Task: estimate the r²SCAN+rVV10 result for the reaction TaCl5 → TaCl4* + Cl* (dissociative adsorption) on monoclinic HfO₂(1̄11), bare (periodic cell with a 1.31 nm² cross section).
Answer: Ta-O distance at the transition state (a bond that the reaction forms) 1.84 Å, Cl-Hf distance at the transition state (a bond that the reaction forms) 2.46 Å and Ta-Cl distance at the transition state (a bond that the reaction breaks) 3.35 Å